DFT results

With r2SCAN ΔSCF on r2SCAN+rVV10 geometries, we obtain for a surface Ru atom (bonded to 6 Al and 4 Ru, and to S of the adsorbate; 0.1 Å above the adsorbate-free surface's top heavy atom; one of 2 alike) beside adsorbed atomic S on bare RuAl(110) (coverage 1.00 per nm²) (remark: its lab check passed, but had no case like this) a binding energy offset of the ruthenium 3d5/2 photoemission peak from the substrate's own peak of 0.32 eV, a ΔBE_initial(Ru 3d5/2) vs. substrate peak of 0.40 eV and a screening component of the substrate-referenced ruthenium 3d5/2 binding-energy shift of -0.08 eV.